HfMoZr2Te8, sheet by HSE03 (remark: doubtful: the run may have ended in a false, metastable or unconverged electronic or spin state) → net magnetic moment μ 0.18 μB per atom
SnMnSe3 (space group R3) by WC → net magnetic moment μ 0.70 μB per atom
FePd3Ni3Al (space group P-4m2) by PBEsol → net magnetic moment μ 0.64 μB per atom
AlNi3B6O15 (space group R3) by PBE+U → net magnetic moment μ 0.12 μB per atom
FeCo3 (space group Pm-3m) by PBE → net magnetic moment μ 1.88 μB per atom
NbRuO4 (space group Cmmm), lattice fixed to that of VNbO4 by WC → net magnetic moment μ 0.14 μB per atom
MnNbP2 (space group P-3m1), on the lattice of MnVP2 by PBE → net magnetic moment μ 0.31 μB per atom
NiHfTa2O8 (space group P2) by PBE → net magnetic moment μ 0.17 μB per atom